- 2H-WS2 (P63/mmc) with a substitutional N_S density of 5.7×10²⁰ cm⁻³ (1.56% of the S sublattice), bulk layered material, ordered neutral dopants, lattice constants fixed at pristine r2SCAN+rVV10 values, SOC neglected: r²SCAN on r²SCAN+rVV10 geometries (remark: not checked against measurements) energy of the VBM above the Fermi level for the undoped host at the same hole concentration, assuming rigid bands 0.357 eV, Fermi-level density of states N(E_F) for the same number of holes in rigid host bands 2.6e+21 per eV per cm³
- InP:Be (F-43m, [Be] = 1.2×10²¹ cm⁻³, 6.25% of the In sublattice), non-SOC calculation, ordered array of charge-neutral dopants, undoped r2SCAN+rVV10 cell parameters: LAK on r²SCAN geometries (remark: not checked against measurements) energy of the VBM above the Fermi level for the undoped host at the same hole concentration, assuming rigid bands 0.258 eV, Fermi-level density of states N(E_F) for the same number of holes in rigid host bands 7.5e+21 per eV per cm³